{"compound": "ionization equilibrium [Pd(C₅H₇O₂)(H₂O)₂]⁺ ⇌ H⁺ + [Pd(C₅H₇O₂)(OH)(H₂O)] in aqueous media", "system": "ligand, in any protonation state: acetylacetonate", "method": "ωB97M-V/SMD//B3LYP-D4 with 12 explicit outer waters plus a DLPNO-CCSD(T) correction found without them", "remark": "the same calculation in ωB97M-V/SMD missed its lab check; the method's mean absolute error on like measurements is 1.9 log units", "pKa at 25 °C": 7.3}